r2SCAN run on arsenic(III) oxide (P42/mcm, tetragonal) (remark: doubtful) finished: density of states within about 0.2 eV of the Fermi level = 0.089 states/eV per atom
PBE run on Mg3Cu3As4 (P-43m, cubic), under biaxial strain of +3% in the (001) plane finished: density of states within about 0.2 eV of the Fermi level = 0.513 states/eV per atom, energy relative to the unstrained cell = 8.078 meV/atom, mean in-plane stress, positive in tension = 2.199 GPa
PBE run on holmium (P63/mmc, hexagonal) finished: density of states within about 0.2 eV of the Fermi level = 5.150 states/eV per atom, mean Fermi velocity = 0.852 10⁵ m/s, spin polarisation near the Fermi level = -64.34 %, largest spin moment on one atom = 3.481 μB [measured: ordered moment = 9.7 μB (for Ho, approximate, conical structure, neutron diffraction)]
PBE run on ordered Li2Sn0.5Si0.5Sb2 (Amm2, orthorhombic) finished: density of states within about 0.2 eV of the Fermi level = 0.290 states/eV per atom